Simulation summary

[r2SCAN] AuAgPt6B2 (P6/mmm, No. 191): magnitude of CQ(Au) = 75.7 MHz, maximum gold nuclear quadrupole resonance (NQR) frequency = 37.9 MHz, principal EFG component Vzz at the B site = -0.30 ×10²¹ V/m², magnitude of CQ(B) = 0.297 MHz, maximum boron nuclear quadrupole resonance (NQR) frequency = 0.149 MHz
[r2SCAN+rVV10] AuPt2Ba6 (P-31m, No. 162): magnitude of CQ(Au) = 19.1 MHz, maximum gold nuclear quadrupole resonance (NQR) frequency = 9.54 MHz
[r2SCAN] IrLiCs3O4 (C2/c, No. 15): magnitude of CQ(Ir) = 1017 MHz, maximum iridium nuclear quadrupole resonance (NQR) frequency = 510 MHz
[r2SCAN+rVV10] C20H12Cl2HgN2 (P2/c, No. 13): magnitude of CQ(Hg) = 294 MHz, maximum mercury nuclear quadrupole resonance (NQR) frequency = 149 MHz
[r2SCAN] Au2Cu8Ni (C2/m, No. 12): magnitude of CQ(Au) = 25.9 MHz, maximum gold nuclear quadrupole resonance (NQR) frequency = 13.1 MHz
[r2SCAN] Ga4Mg4Sr5 (I4/m, No. 87): magnitude of CQ(Ga) = 11.4 MHz, maximum gallium nuclear quadrupole resonance (NQR) frequency = 5.80 MHz
[r2SCAN+rVV10] Na2BiAuCl6 (P1): magnitude of CQ(Au) = 461 MHz, maximum gold nuclear quadrupole resonance (NQR) frequency = 233 MHz
[r2SCAN] Pt4NiLa2Si3 (P-4m2, No. 115): magnitude of CQ(Ni) = 0.841 MHz, maximum nickel nuclear quadrupole resonance (NQR) frequency = 0.421 MHz